polar orthorhombic (Pca21) HfO2 with Zr on 25% of the cation sites, with the dopants filling adjacent cation planes in turn, normal to the polar phase's c axis, stress-free, Hf24Zr8O64 cell by HSE (remark: not checked against measurements) -> tr(ε∞)/3 4.49